First-principles data

At the PBEsol level, Zr2Ti2Mn3Rh (space group No. 99) (2/2 SL) shows a calculated electronic band gap of 0.00 eV.